{"compound": "thermal ALD of W on W(110) from WBr5, then CH3CH2I, then H2", "system": "doses: 10 Pa for 2 s then 100 Pa for 10 s then 100 Pa for 10 s, with 5 s purges", "method": "a mean-field microkinetic model on optB88-vdW//rev-vdW-DF2 (worse than guessing on published processes)", "remark": "this model missed its lab check; depends on steps whose barriers are unknown; no growth of W, with solid WC favoured; that may be false, as this functional puts deposition too far uphill; not yet steady", "net W deposition per ALD cycle at 400 °C [atoms/nm²]": 0.00}